Calculated properties

Q: What does OFR2 give for BaSrAs2 in P-6m2 (remark: doubtful: the gap is so narrow that the bands may be inverted)?
A: The mean electron mass is 0.20 electron masses.

Q: What does GGA-PBEsol give for MgCd2ZnS3O in Pm?
A: The mean electron mass is 0.14 electron masses.

Q: What does PBEsol+D3(BJ) give for CaMg2S3 in #164?
A: The mean electron mass is 0.45 electron masses.

Task: estimate the DFT-LDA result for CdAlGaSe2Te2 in #5.
Answer: mean electron mass 0.14 electron masses

Task: estimate the OFR2 result for In2GaAl2Sb5 in I-4m2.
Answer: mean electron mass 0.04 electron masses

Task: estimate the DFT-LDA result for RaCaPd2O6 in #156.
Answer: mean electron mass 2.57 electron masses

Task: estimate the HSE result for Rb2La2SSe3 in P3m1.
Answer: mean electron mass 0.62 electron masses

Q: What does DFT-LDA give for Sr2Pb in Fm-3m (remark: doubtful)?
A: The mean electron mass is 0.12 electron masses.